intermetallic LuPd$_{2}$Ag (P4/mmm, no. 123) by PBEsol => compression modulus 140 GPa
AuInSn (P63mc) by PET-OMAD-S (machine-learned potential) => compression modulus 64 GPa
Nb$_{4}$B$_{2}$SnSb (P$\bar{6}$m2, no. 187) by SevenNet-l3i5 (machine-learned potential) => compression modulus 145 GPa
ZrNiSi (zirconium nickel silicide) (I4/mmm, no. 139) by PBEsol => compression modulus 170 GPa
MgPb$_{2}$SSe$_{2}$ (P$\bar{3}$m1, no. 164) by MACE-MPA-0 (machine-learned potential) => compression modulus 51 GPa
Li$_{2}$Cd$_{2}$PSb (R3m, no. 160) by r2SCAN => compression modulus 49 GPa
intermetallic LaRh$_{2}$Zn$_{3}$ (P6/mmm, no. 191) by SevenNet-l3i5 (machine-learned potential) => compression modulus 117 GPa
CoNiRu4 (P4/mmm) by PBEsol => compression modulus 303 GPa
intermetallic ZrCoZnIn (F$\bar{4}$3m, no. 216) by PBEsol => compression modulus 139 GPa
ordered In$_{0.2}$Ga$_{0.8}$Sb (I$\bar{4}$m2, no. 119) by PBEsol => compression modulus 49 GPa
intermetallic Mo$_{2}$Ru$_{3}$Ni (P3m1, no. 156) by PBEsol => compression modulus 293 GPa
intermetallic Al$_{2}$Zr$_{2}$Zn (I4/mmm, no. 139) by PET-MAD-S 1.6 (machine-learned potential) => compression modulus 103 GPa
ZrTaC (R3m) by SevenNet-l3i5 (machine-learned potential) => compression modulus 172 GPa
intermetallic Ni$_{7}$Ag (Fm$\bar{3}$m, no. 225) by EAM (force field) => compression modulus 144 GPa
Al$_{2}$TaNbO$_{8}$ (aluminum tantalum niobium oxide) (Imm2, no. 44) by PBEsol => compression modulus 224 GPa
MgB2GeO6 (R-3) by PET-OMAD-S (machine-learned potential) => compression modulus 157 GPa